Calculations on the perovskite polymorph of PbTiO3 ((110) film at -2% biaxial strain, space group Pm, pseudocubic axes a ≤ b, single domain at 0 K and fixed strain) with DFT-LDA (remark: the same calculation in r2SCAN+rVV10 missed its lab check; the cell is polar, so this may be a frozen ferroelectric's response; one mode may be slightly unstable; r2SCAN+rVV10 missed a lab check of how strain shifts anatase's soft mode) yield a polarisation response to a 1 MV/cm field normal to the film, in the more polarisable sense of 4.13 μC/cm2 and a stored energy density U (E = 1 MV/cm, out of plane, softer polarity) of 2.14 J/cm³.